DFT results

Y3SnS2 (Immm, #71) by r2SCAN => interband contribution to ε_2 at 3 eV 8.2, interband contribution to ε_2 at 5 eV 6.5
MgCuAu4Zn2 (R-3m, #166) by r2SCAN => interband contribution to ε_2 at 0.5 eV 81, interband contribution to ε_2 at 0.75 eV 42, interband contribution to ε_2 at 1 eV 20, interband contribution to ε_2 at 1.25 eV 14, interband contribution to ε_2 at 1.5 eV 12, interband contribution to ε_2 at 2 eV 7.9
Sr2AgZn4Sn3 (P-4m2, #115) by r2SCAN => interband contribution to ε_2 at 0.5 eV 25, interband contribution to ε_2 at 0.75 eV 21, interband contribution to ε_2 at 1 eV 19, interband contribution to ε_2 at 1.25 eV 17, interband contribution to ε_2 at 1.5 eV 17, interband contribution to ε_2 at 2 eV 23
YAl2 (P6_3/mmc, #194) by r2SCAN => interband contribution to ε_2 at 3 eV 16, interband contribution to ε_2 at 5 eV 7.7
Ba2Au7Sb (P-4m2, #115) by r2SCAN => interband contribution to ε_2 at 3 eV 8.1, interband contribution to ε_2 at 5 eV 6.2
YFeNi (Imma, #74) by r2SCAN => interband contribution to ε_2 at 0.5 eV 43, interband contribution to ε_2 at 0.75 eV 42, interband contribution to ε_2 at 1 eV 46, interband contribution to ε_2 at 1.25 eV 35, interband contribution to ε_2 at 1.5 eV 29, interband contribution to ε_2 at 2 eV 21
Mn6CoRh (P4/mmm, #123) by r2SCAN => interband contribution to ε_2 at 0.5 eV 22, interband contribution to ε_2 at 0.75 eV 17, interband contribution to ε_2 at 1 eV 22, interband contribution to ε_2 at 1.25 eV 35, interband contribution to ε_2 at 1.5 eV 42, interband contribution to ε_2 at 2 eV 33
Ca3Pt4Zn4 (Immm, #71) by r2SCAN => interband contribution to ε_2 at 3 eV 12, interband contribution to ε_2 at 5 eV 4.6
Mg6NiAu5 (Cmmm, #65) by r2SCAN => interband contribution to ε_2 at 0.5 eV 29, interband contribution to ε_2 at 0.75 eV 26, interband contribution to ε_2 at 1 eV 27, interband contribution to ε_2 at 1.25 eV 30, interband contribution to ε_2 at 1.5 eV 27, interband contribution to ε_2 at 2 eV 18
Sc2ZrRu3 (P-3m1) by r2SCAN => interband contribution to ε_2 at 0.5 eV 51, interband contribution to ε_2 at 0.75 eV 20, interband contribution to ε_2 at 1 eV 7.5, interband contribution to ε_2 at 1.25 eV 5.9, interband contribution to ε_2 at 1.5 eV 12, interband contribution to ε_2 at 2 eV 17
CaMg2Ir (Pnma, #62) by r2SCAN => interband contribution to ε_2 at 0.5 eV 51, interband contribution to ε_2 at 0.75 eV 40, interband contribution to ε_2 at 1 eV 38, interband contribution to ε_2 at 1.25 eV 30, interband contribution to ε_2 at 1.5 eV 19, interband contribution to ε_2 at 2 eV 15
YRuP (Pnma) by r2SCAN => interband contribution to ε_2 at 3 eV 15, interband contribution to ε_2 at 5 eV 10
WCuAl2 (Cmmm, #65) by r2SCAN => interband contribution to ε_2 at 3 eV 14, interband contribution to ε_2 at 5 eV 10
Pd6GaGe (I-42m, #121) by r2SCAN => interband contribution to ε_2 at 0.5 eV 44, interband contribution to ε_2 at 0.75 eV 29, interband contribution to ε_2 at 1 eV 41, interband contribution to ε_2 at 1.25 eV 45, interband contribution to ε_2 at 1.5 eV 32, interband contribution to ε_2 at 2 eV 24
Pd8In2As (P4/mmm, #123) by r2SCAN => interband contribution to ε_2 at 3 eV 11, interband contribution to ε_2 at 5 eV 5.3
Mg2In5Bi (Pbam, #55) by r2SCAN => interband contribution to ε_2 at 3 eV 7.4, interband contribution to ε_2 at 5 eV 1.6